Computed values

triclinic ZrWO5 in P-1, #2 by r2SCAN+rVV10 -> volume 12.3 Å³ per atom
rhombohedral NiAuSn2Bi4 in R-3m, #166 by r2SCAN+rVV10 -> volume 26.3 Å³ per atom